LAK on r²SCAN geometries predicts that Si (Fd-3m) with Ga on 1.56% of the Si sites (7.7×10²⁰ cm⁻³) (periodic array of neutral dopants, at the undoped r2SCAN lattice, no spin-orbit coupling) (remark: not checked against measurements) has a hole–dopant scattering potential (rms matrix element × cell volume) for states 0.58 Å⁻¹ apart and 0.29 eV from the band edge of 81 eV Å³. DFT (r2SCAN) gives 4H-SiC:B (P63mc, [B] = 3.0×10²¹ cm⁻³, 6.25% of Si sites) (dopants: neutral and periodic, site: hexagonal, neighbors: 4 C, lattice: undoped r2SCAN, site symmetry: 3m, SOC: off) (remark: not checked against measurements; another form is close in energy, and other methods may prefer it) a hole–dopant scattering potential (rms matrix element × cell volume) for states 1.18 Å⁻¹ apart and 0.60 eV from the band edge of 35 eV Å³. DFT (r2SCAN) predicts that Ga-site-doped GaN (P63mc, [Zn]/([Zn]+[Ga]) = 6.25%, N_Zn = 2.7×10²¹ cm⁻³) (periodic charge-neutral doping, pristine r2SCAN lattice constants, SOC not included) (remark: not checked against measurements) has a hole–dopant scattering potential (rms matrix element × cell volume) for states 0.61 Å⁻¹ apart and 0.17 eV from the band edge of 38 eV Å³. r²SCAN on r²SCAN+rVV10 geometries gives 2H-WS2 (P63/mmc) with Nb on 12.5% of the W sites (2.3×10²¹ cm⁻³) (bulk layered crystal, periodic array of neutral dopants, at the undoped r2SCAN+rVV10 lattice, no spin-orbit coupling) (remark: not checked against measurements) a hole–dopant scattering potential (rms matrix element × cell volume) for states 1.14 Å⁻¹ apart and 0.96 eV from the band edge of 80 eV Å³. LAK on r²SCAN geometries gives SiGe (F-43m) with B on 6.25% of the Ge sites (1.5×10²¹ cm⁻³) (ordered alloy, periodic array of neutral dopants, at the undoped r2SCAN lattice, no spin-orbit coupling) (remark: not checked against measurements) a hole–dopant scattering potential (rms matrix element × cell volume) for states 0.80 Å⁻¹ apart and 0.36 eV from the band edge of 24 eV Å³. DFT (r2SCAN) predicts that Si3Ge (P-4m2) with In on 2.08% of the Ge sites (2.5×10²⁰ cm⁻³) (ordered alloy, periodic array of neutral dopants, at the undoped r2SCAN lattice, no spin-orbit coupling) (remark: not checked against measurements) has a hole–dopant scattering potential (rms matrix element × cell volume) for states 0.40 Å⁻¹ apart and 0.08 eV from the band edge of 340 eV Å³. LAK on r²SCAN geometries predicts that InP (F-43m) with C on 6.25% of the P sites (1.2×10²¹ cm⁻³) (periodic array of neutral dopants, at the undoped r2SCAN+rVV10 lattice, no spin-orbit coupling) (remark: not checked against measurements) has a hole–dopant scattering potential (rms matrix element × cell volume) for states 0.76 Å⁻¹ apart and 0.25 eV from the band edge of 19 eV Å³.